PBEsol predicts that a N-for-O substitution (site 3 of 3) in silicon dioxide (SiO2) [Ima2, #46] (12.5% N doping) (remark: doubtful) has a lattice parameter b of 8.574 Å.